HSE gives the (11-20) surface of Cs4KH5 [R-3m] (8.6 Å film) a calculated band gap of 2.9 eV.

r2SCAN+rVV10 gives As_Si (site 2 of 3) in ordered Sn₀.₀₆₂₅Ge₀.₇₅Si₀.₁₈₇₅ [P3m1] (1-in-9 replacement) (remark: doubtful) a total spin moment per cell of 0.346 μB and a maximum spin magnetic moment on a single atom of 0.028 μB.

r²SCAN gives a (100)-oriented Cd₃SSeTe surface [Imm2] (8.7-Å-thick slab) a mean NN distance of 2.593 Å, a film thickness (nucleus to nucleus) of 7.122 Å and a minimum nearest-neighbour distance of 2.503 Å.

r²SCAN gives Se substituting for As (next to 4 Ga) in InGaAsSb [P-4m2] (1 in 8) a cell length a of 4.353 Å, a c-axis length of 12.24 Å, a doped-site bond distance d_avg, averaged over the 4 nearest neighbours of 2.643 Å and a ΔV_atom/V_atom of 0.988 %.

MACE-MPA-0 (machine-learned potential) gives neutral v_S (site 1 of 8) in ordered Hg₀.₁₂₅Zn₀.₈₇₅S [Cm] (32-site supercell, all Δμ = 0 relative to the elemental phases) an energy of formation of 3.8 eV.

r2SCAN+rVV10 predicts that neutral v_Na (site 1 of 2) in Na₂NiPbO₄ [P2/m] (32 atoms/cell) has a calculated widest DOS gap near the Fermi level EF of 0.379 eV and a calculated HOMO-LUMO energy gap ΔEHL of 0.000 eV.

GGA-PBEsol predicts that neutral Oᵢ in Sr₃Al₂SnO₉ [P-3m1] (45-site supercell, all Δμ = 0 relative to the elemental phases) has an energy of formation of 1.7 eV.

GGA-PBEsol gives YHf₄Ru₅ [P4/mmm] a C33 of 351.6 GPa, a C44 of 73.56 GPa, a Poisson's ratio νH in the Hill approximation of 0.289, a longitudinal wave speed cL in a polycrystal of 4.946 km s⁻¹, an aggregate shear-wave velocity VS of 2.696 km s⁻¹ and a Debye temperature from elastic constants of 348.1 K.

GGA-PBEsol gives neutral Au_Bi in K₅AuBi₂ [R-3m] (32 atoms/cell) (remark: doubtful: the moment doesn't fit the electron count, so bands are partly filled on this k-mesh) a total spin moment per cell of 1.606 μB and a maximum spin magnetic moment on a single atom of 0.087 μB.

GGA-PBEsol gives neutral v_P (site 1 of 3) in Y₂RuNi₃P₄ [P-4m2] (30 atoms/cell) a density of states N(E) averaged over approximately EF ± 0.4 eV of 0.503 states/eV per atom.

HSE gives a film, in (110) orientation, of BaPdS₂ (~11 Å thick, outermost Ba replaced by Sr) a calculated band gap of 1.6 eV.

HSE gives Nb₄AlGeC₂ [P-6m2] a C33 of 302.9 GPa, a C44 of 169.8 GPa and a Poisson's ratio νH in the Hill approximation of 0.257.